Task: estimate the r²SCAN result for SnGe in Pmna (+2% uniaxial strain along [010]).
Answer: volume 29.0 Å³/atom